Crystal, Case, Functional, Remark, Result
"SiGe:V (F-43m, [V] = 1.5×10²¹ cm⁻³, 6.25% of the Si sublattice)", "ordered alloy, periodically repeated neutral dopants, lattice constants fixed at the undoped r2SCAN values, no SOC", LAK on r²SCAN geometries, not checked against measurements, L-valley energy relative to the conduction band minimum in the undoped host 0.450 eV
SiGe (space group F-43m) doped with Zn to 1.5×10²¹ cm⁻³ (6.25% substitution of Ge), "ordered alloy, periodically repeated neutral dopants, lattice constants fixed at the undoped r2SCAN values, no SOC", TASK on r²SCAN geometries, not checked against measurements, L-valley energy relative to the conduction band minimum in the undoped host 0.541 eV; doping-induced change in the conduction valley offset EL − Ec 0.044 eV